First-principles data

With r2SCAN, we obtain for Mg3O4Zn (I4/mmm, #139) a r2SCAN high-frequency relative permittivity of 3.41.
Calculations on CsF6NaPb (F-43m, #216) with r2SCAN yield a r2SCAN high-frequency relative permittivity of 2.08.
Calculations on Cl4Cu2Zn (I-42m, #121) with r2SCAN yield a r2SCAN high-frequency relative permittivity of 3.73.
With r2SCAN, we obtain for LiO6SbSi2 (C2/c, #15) a r2SCAN high-frequency relative permittivity of 3.35.
With r2SCAN, we obtain for O4Sn3 (P2_1/c, #14) a r2SCAN high-frequency relative permittivity of 5.62.
Calculations on YAlGeO5 (Pbam) with r2SCAN yield a r2SCAN high-frequency relative permittivity of 3.65.
Calculations on O8S3 (P1, #1) with r2SCAN yield a r2SCAN high-frequency relative permittivity of 2.39.
Calculations on H6K2Ni (Fm-3m, #225) with r2SCAN yield a r2SCAN high-frequency relative permittivity of 2.70.
Calculations on BrCs2I5 (Cm, #8) with r2SCAN yield a r2SCAN high-frequency relative permittivity of 4.16.
Calculations on Cd3H4O5 (P-3m1, #164) with r2SCAN yield a r2SCAN high-frequency relative permittivity of 3.69.
Calculations on CaTaO2N (Pmc21) with r2SCAN yield a r2SCAN high-frequency relative permittivity of 6.09.
Calculations on orthorhombic CaO3Sn with r2SCAN yield a r2SCAN high-frequency relative permittivity of 3.94.
Calculations on AlCaN3Si (Cc, #9) with r2SCAN yield a r2SCAN high-frequency relative permittivity of 4.40.
With r2SCAN, we obtain for AlLiS4Sn (I-4, #82) a r2SCAN high-frequency relative permittivity of 4.62.
With r2SCAN, we obtain for BeTh2O4Se (Pbcm) a r2SCAN high-frequency relative permittivity of 5.60.
With r2SCAN, we obtain for SrCdZnP2 (P21/m) a r2SCAN high-frequency relative permittivity of 9.62.
Calculations on BeLa2O6Pd (R-3, #148) with r2SCAN yield a r2SCAN high-frequency relative permittivity of 6.61.
Calculations on CsHI2Cl2 (C2/m) with r2SCAN yield a r2SCAN high-frequency relative permittivity of 3.50.
Calculations on AsO3Tl (R-3, #148) with r2SCAN yield a r2SCAN high-frequency relative permittivity of 3.47.
With r2SCAN, we obtain for CuS2Y (P2_1/c, #14) a r2SCAN high-frequency relative permittivity of 8.47.
Calculations on HRbSe (P2_1/m, #11) with r2SCAN yield a r2SCAN high-frequency relative permittivity of 2.93.
With r2SCAN, we obtain for ArAs2 (P63/mmc) a r2SCAN high-frequency relative permittivity of 5.82.
With r2SCAN, we obtain for Ga6S7 (P3m1, #156) a r2SCAN high-frequency relative permittivity of 5.66.
Calculations on BBrS3Tl4 (Cm, #8) with r2SCAN yield a r2SCAN high-frequency relative permittivity of 6.27.